DFT results

tetragonal MoNpCdO$_6$ (P4$_2$nm)
functional: r2SCAN+U
electrons per atom (filled shells, Cd 4d): 9.9
band centre from the valence band top (filled shells, Cd 4d): -7.89 eV
electrons per atom (filled shells, Np 6d): 1.6
band centre from the valence band top (filled shells, Np 6d): -5.14 eV
electrons per atom (filled shells, Np 5f): 3.6
band centre from the valence band top (filled shells, Np 5f): -2.99 eV

orthorhombic InK$_3$P$_2$ (Ibam)
functional: r2SCAN+rVV10 shifted to the HSE06 gap
refractive index at long wavelengths: 2.47
electronic permittivity: 6.12
refractive index at 589 nm: 2.91
birefringence at long wavelengths: 0.108
birefringence at 589 nm: 0.106
onset of direct absorption at 1 per μm: 1.79 eV

Rb2HgO2 (I4/mmm)
functional: r2SCAN
electrons per atom (filled shells, Rb 4p): 6.0
band centre from the valence band top (filled shells, Rb 4p): -9.94 eV
electrons per atom (filled shells, Hg 5d): 9.6
band centre from the valence band top (filled shells, Hg 5d): -6.41 eV
electrons per atom (filled shells, O 2p): 5.2
band centre from the valence band top (filled shells, O 2p): -1.20 eV

MgMnSi2O6 (C2/c)
functional: r2SCAN+U
theoretical least direct gap slope with log volume: 0.85 eV
log moment slope with log volume: 0.07
hydrostatic bulk modulus: 101 GPa

orthorhombic PtSc$_4$GeO (Cmcm)
functional: r2SCAN
interband ε2 (0.5 eV): 23
interband ε2 (0.75 eV): 38
interband ε2 (1 eV): 29
interband ε2 (1.25 eV): 22
interband ε2 (1.5 eV): 16
interband ε2 (2 eV): 17

hexagonal Ga$_2$SrBaGe$_2$ (P6$_3$/mmc)
functional: r2SCAN
electrons per atom (filled shells, Ge 4s): 1.4
band centre from the Fermi level (filled shells, Ge 4s): -8.81 eV
electrons per atom (filled shells, Ge 4p): 3.3
band centre from the Fermi level (filled shells, Ge 4p): -2.82 eV

monoclinic CdSr$_3$Br$_6$Cl$_2$ (C2/m)
functional: r2SCAN+rVV10 shifted to the HSE06 gap
refractive index at long wavelengths: 1.76
electronic permittivity: 3.10
refractive index at 589 nm: 1.79
birefringence at long wavelengths: 0.028
birefringence at 589 nm: 0.030
Abbe number: 33

tetragonal GaNi$_9$Ti$_2$ (P4/mmm)
functional: r2SCAN
mean Bader basin volume (Ti): 8.8 Å³
mean Bader basin volume (Ni): 11.8 Å³
mean Bader basin volume (Ga): 11.0 Å³

rhombohedral BiAuLa (R$\bar{3}$m)
functional: r2SCAN+rVV10
absorption of a small sphere in water (400 to 700 nm): 15 μm²/μm³
absorption of a small sphere in water (700 to 1350 nm): 8.2 μm²/μm³

monoclinic Sn$_4$Cu$_2$Ba$_3$ (C2/m)
functional: r2SCAN
volume: 32.0 Å³ per atom

orthorhombic TiScGe$_4$ (Amm2)
functional: r2SCAN
elastic constant (C11): 218 GPa
elastic constant (C12): 74.4 GPa
elastic constant (C13): 54.8 GPa
elastic constant (C22): 183 GPa
elastic constant (C23): 59.9 GPa
elastic constant (C33): 134 GPa

Yb3GaC (Pm-3m)
functional: r2SCAN
mean Bader charge (Yb): 1.35 e
mean Bader charge (Ga): -1.95 e
mean Bader charge (C): -2.11 e

tetragonal Sn$_2$Ag$_2$Y (I4/mmm)
functional: r2SCAN
wavelength (dip in reflectance): 410 nm
reflectance (dip in reflectance): 44 %

tetragonal Lu$_5$Ge$_3$O (I4/mcm)
functional: r2SCAN
volume: 20.9 Å³ per atom

tetragonal GaPH$_4$Cl$_4$ (I4$_1$/a)
functional: r2SCAN + spin-orbit coupling
r2SCAN gap with the coupling: 5.02 eV

Ca2Au5Si2 (P4/mmm)
functional: r2SCAN
states at Fermi level with spin-orbit coupling: 0.30 per eV per atom

K3AsBr6 (P21/c)
functional: r2SCAN+rVV10
electron effective mass: 2.00 electron masses

C7H6N4NiS2 (P21/c)
functional: r2SCAN+rVV10
electron mass within layers: 26 m_e
electron density of states mass: 11 m_e
effective density of conduction states at 300 K: 9e+20 per cm³
distance to the next conduction band of its spin: 0.08 eV
hole mass: 5.0 m_e
hole mass within layers: 3.4 m_e

tetragonal Ga$_2$Ru$_2$LaC (P4/mmm)
functional: r2SCAN
volume: 16.1 Å³ per atom

monoclinic Cr$_2$NiSe$_4$ (C2/m)
functional: r2SCAN
elastic constant (C46): 3.3 GPa

BaCe2CuS5 (I4/mcm)
functional: r2SCAN
electron effective mass: 12.00 electron masses

rhombohedral V$_8$NbZr$_3$ (R3m)
functional: r2SCAN
states at the Fermi level per eV per atom of its element (Zr 4d): 1.33
states at the Fermi level per eV per atom of its element (Nb 4d): 1.04
states at the Fermi level per eV per atom of its element (V 3d): 1.27

monoclinic C$_{13}$H$_{14}$N$_4$S (Pc)
functional: r2SCAN+rVV10
volume: 9.5 Å³ per atom

Y2Si3 (Cmcm)
functional: r2SCAN
absorption of a small sphere in water (400 to 700 nm): 17 μm²/μm³
absorption of a small sphere in water (700 to 1350 nm): 4.7 μm²/μm³